(100)-oriented silicon with 13.5 × 10¹⁴ fluorine atoms/cm² added to its bare p(2×2) asymmetric-dimer surface, one impact of a neutral 25 eV Ar atom, incident along the normal, aimed at a point 0.1 Å from the middle of the widest gap between the top atoms, on a line that passes 1.44 Å from F 0.5 Å below the top and 0.89 Å from Si 3.5 Å below the top, slab at 0 K, depths below the host's highest atom, negative above it by r²SCAN molecular dynamics (remark: one trajectory, not a mean) -> E$_{kin}$,slab(t = 38.7 fs) 3.82 eV, E$_{kin}$,slab(t = 46.1 fs) 3.69 eV, E$_{kin}$,slab(t = 55.5 fs) 5.79 eV, E$_{kin}$,slab(t = 181.6 fs) 4.34 eV, E$_{kin}$,slab(t = 358.5 fs) 4.03 eV, E$_{kin}$,slab(t = 469.5 fs) 4.82 eV
bare W(100), one impact of a neutral 8 eV He atom, incident along the normal, on a line that passes 0.19 Å from W 1.5 Å below the top and 0.21 Å from W 4.7 Å below the top, slab at 0 K, depths below the host's highest atom, negative above it by r²SCAN molecular dynamics (remark: one trajectory, not a mean) -> E$_{kin}$,slab(t = 0.7 fs) 0.00 eV, E$_{kin}$,slab(t = 4 fs) 0.00 eV, E$_{kin}$,slab(t = 7.4 fs) 0.00 eV, E$_{kin}$,slab(t = 11.1 fs) 0.00 eV, E$_{kin}$,slab(t = 15.3 fs) 0.02 eV, E$_{kin}$,slab(t = 20.1 fs) 0.15 eV
chlorinated monoclinic HfO2(-111), with 2.3 terminal Cl and 6.9 bridging Cl per nm², one impact of a neutral 25 eV Ar atom, incident along the normal, aimed at a point 0.1 Å from the highest atom, which is Cl, on a line that passes 0.07 Å from Cl 2.1 Å above the top and 0.70 Å from Hf 0.2 Å below the top, slab at 0 K, depths below the host's highest atom, negative above it by r²SCAN molecular dynamics (remark: one trajectory, not a mean) -> E$_{kin}$,slab(t = 78.6 fs) 10.60 eV, E$_{kin}$,slab(t = 115.4 fs) 9.81 eV, E$_{kin}$,slab(t = 154.4 fs) 9.66 eV, E$_{kin}$,slab(t = 193.4 fs) 7.85 eV, E$_{kin}$,slab(t = 235.4 fs) 9.24 eV, E$_{kin}$,slab(t = 319.4 fs) 8.05 eV
rearranged form of amorphous SiO2 with F, one impact of a neutral 15 eV Ar atom, perpendicular impact on a slab at 0 K, lateral offsets of 0.56 Å from F lying 1.4 Å below the uppermost host atom and 0.92 Å from Si lying 2.3 Å below it, depth negative above that atom by r²SCAN molecular dynamics (remark: the total energy wasn't well conserved; one trajectory, not a mean; a learned potential made the glass) -> E$_{kin}$,slab(t = 638.1 fs) 2.30 eV, E$_{kin}$,slab(t = 680.1 fs) 2.22 eV
(0001) plane of graphite, one impact of a neutral 30 eV Ar atom, incident along the normal, aimed at a point 0.1 Å from the highest C atom, on a line that passes 0.10 Å from C at the top and 1.36 Å from C at the top, slab at 0 K, depths below the host's highest atom, negative above it by r²SCAN molecular dynamics (remark: one trajectory, not a mean) -> E$_{kin}$,slab(t = 67.8 fs) 12.52 eV, E$_{kin}$,slab(t = 83.1 fs) 11.98 eV, E$_{kin}$,slab(t = 95.7 fs) 10.19 eV, E$_{kin}$,slab(t = 108 fs) 6.47 eV, E$_{kin}$,slab(t = 149.4 fs) 14.03 eV
clean (111)-oriented platinum surface, one impact of a neutral 6.8 eV Xe atom, incident angle 30° (0° = normal), undeflected path 1.53 Å from one Pt and 1.72 Å from a second, both in the top layer, sample at 0 K, depths referenced to the topmost host atom, negative outward by r²SCAN molecular dynamics (remark: one trajectory, not a mean) -> E$_{kin}$,slab(t = 122.6 fs) 1.97 eV, E$_{kin}$,slab(t = 158.6 fs) 1.65 eV, E$_{kin}$,slab(t = 218.6 fs) 1.26 eV, E$_{kin}$,slab(t = 248.6 fs) 1.19 eV, E$_{kin}$,slab(t = 278.6 fs) 1.30 eV, E$_{kin}$,slab(t = 338.6 fs) 1.97 eV